Computed values

Ga2AlAs3 (P3m1), neutral Al vacancy (site 1 of 2), 36-atom cell
functional: PBE
mean outward shift of the defect site's first shell of neighbours: -0.219 Å
largest shift of a host atom: 0.273 Å

tetragonal BaMoS4 (I41/a), (001) surface plane, film thickness 8.1 Å
functional: PBEsol
ionization energy: 5.71 eV

tetragonal tin(IV) selenide (SnSe2) (I-42d), arsenic atom occupying a selenium lattice site (As(Se)), 1 in every 20 substituted
functional: LDA
net spin moment of the cell: 1 μB
largest spin moment on one atom: 0.323 μB

Ga3B3AsSb5 (Cm)
functional: LDA
remark: doubtful: the gap is so narrow that the bands may be crossed or inverted
calculated band gap: 0.03 eV

IrPtCoAl3 (P4mm), (110) surface, 8.1 Å film
functional: PBEsol
work function: 5.03 eV

w-boron monoarsenide, neutral antisite boron on the arsenic sublattice (B(As)), 36-atom simulation cell, As-rich chemical potentials
functional: PBEsol
remark: doubtful: it includes the strain energy of another functional's geometry
defect formation energy: 2.62 eV

hexagonal cadmium(II) selenide, (10-10) surface plane, film thickness 3.7 Å
functional: PBEsol
surface energy: 0.27 J/m2

orthorhombic Na9Sb2P (Immm)
functional: r2SCAN
remark: doubtful
hole mass (harmonic mean over directions): 0.327 m_e

hcp scandium (P63/mmc), (10-10) surface plane, film thickness 11.5 Å
functional: LDA
density of states within about 0.2 eV of the Fermi level: 2.022 states/eV per atom

orthorhombic Fe5CoPt2Ni2 (Pmm2), copper atom occupying an iron lattice site (Cu(Fe)) (next to 4 Co, 4 Fe and 4 Pt), 10% Cu-doped
functional: PBEsol
largest spin moment on one atom: 2.821 μB

orthorhombic chromium monoboride (CrB) (Cmcm), (001) surface plane, film thickness 10.1 Å
functional: PBEsol
mean distance to the nearest neighbour: 1.936 Å
distance between the film's outermost nuclei: 8.684 Å
shortest distance between two atoms: 1.739 Å

Ba2N2C2S2ICl (Pm)
functional: revPBE
remark: doubtful: it includes the strain energy of another functional's geometry
energy of mixing from BaNCSCl and BaNCSI in the P21/m structure: 11.66 meV/atom

monoclinic In2Ga2AlP5 (Cm), neutral phosphorus vacancy (V(P)) (next to 1 Al and 3 In), 30-site supercell, all Δμ = 0 relative to the elemental phases
functional: PET-OMat-S+D3(BJ) (machine-learned potential)
defect formation energy: 1.92 eV

wurtz-stannite Li2CdSnS4
functional: PBEsol
energy of formation: -0.88 eV/atom

Ta2MoCN2 (Pm)
functional: LDA
density of states within about 0.4 eV of the Fermi level: 0.148 states/eV per atom

tetragonal lanthanum orthovanadate (I41/amd)
functional: PBEsol
energy of formation: -3.12 eV/atom

trigonal TiSSe (P3m1), two-dimensional crystal, layer count 4
functional: PBE+D3(BJ)
cleavage energy: 0.56 J/m2

anticotunnite disodium sulfide, (010) surface plane, film thickness 6.5 Å
functional: PBE
surface energy: 0.42 J/m2

monoclinic ordered Zr0.5Hf0.5O2 (Pc)
functional: PBEsol
volume: 11.5 Å³/atom

monoclinic TiVSi4 (P21/m), (010) surface plane, film thickness 5.3 Å
functional: PBEsol
density of states within about 0.2 eV of the Fermi level: 0.593 states/eV per atom

rhombohedral ZrVC2 (R-3m), (11-20) surface plane, film thickness 4.7 Å
functional: LDA
remark: doubtful: it includes the strain energy of another functional's geometry
surface energy: 3.47 J/m2

orthorhombic W2Mo (Cmmm), (010) surface plane, film thickness 19.1 Å
functional: r2SCAN
work function: 3.96 eV

orthorhombic lanthanum copper oxide (La2CuO4) (Cmce), neutral copper vacancy (V(Cu)), 28-atom host supercell
functional: r2SCAN
remark: doubtful
density of states within about 0.4 eV of the Fermi level: 0.143 states/eV per atom

Mg3CdO4 (Pm-3m)
functional: MACE-MPA-0 (machine-learned potential)
energy of formation: -2.29 eV/atom